Calculated properties

With r²SCAN on r²SCAN+rVV10 geometries, we obtain for an O atom (bonded to H and C, and to Hf of the surface; donating an H bond to O) of intact adsorbed iPrOH on hydroxylated monoclinic HfO2(-111), with 2.3 terminal OH and 2.3 bridging OH per nm² (coverage 0.76 per nm²) a ground-state Bader charge of O of -1.26 e, a Bader charge of O with the core hole (hole charge included) of -0.77 e and a number of electrons gained by the adsorbate on core-hole formation from Bader analysis, which overestimates the charge transfer of 0.18.

With r²SCAN+rVV10, we obtain for Sc-doped polar orthorhombic Hf0.5Zr0.5O2 (Pca2₁) with Sc on 12.5% of cation sites and charge-compensating vacancies on 3.12% of O sites ((111) film at +2% biaxial strain, one quasi-random Hf14Zr14Sc4O62 cell, single domain, axis 1 the long one and 3 along the polarization as counted from fluorite) (remark: the polar phase is strongly distorted) a C33 at fixed internal atomic coordinates of 427 GPa.

Calculations on the aqueous cleavage of the Si-N bond of Si(NH2)2-NH in the ring Si(NH2)2NH(SiH2NH) (a cluster model of silicon nitride) by HF with H3O⁺ (3 further explicit waters, etchant at 1 mol/L, its parts already together, associative path) with PBE0-D3(BJ)/SMD//B3LYP-D4 (remark: this method missed its lab check; ωB97M-V's Si-N barriers are far below those from measured etch rates) yield an overall free-energy barrier ΔG‡ (25 °C, largest climb from the reactants or any earlier minimum) of 16.4 kJ mol⁻¹ and a log10 k (Eyring, per bond, k in s⁻¹, 25 °C, 1 M preassociated etchant) of 9.9.

Calculations on an O atom (bonded to 2 In and 1 Ga at 1.86 to 2.15 Å) in amorphous InGaZnO4 (cooled at 270 K/ps) (defect-free, quenched sample 1) with r²SCAN with semicore states (remark: such values missed their lab check; a learned potential made the glass) yield a ¹⁷O quadrupolar coupling constant C_Q of 3.77 MHz.